DFT results

When the (02-21) surface of Lu2CuAl3 (R-3m) is calculated with r2SCAN, the surface energy is 1.47 J m⁻².

When the (10-11) surface of hP16-WB3 is calculated with r2SCAN, the surface energy is 2.92 J m⁻².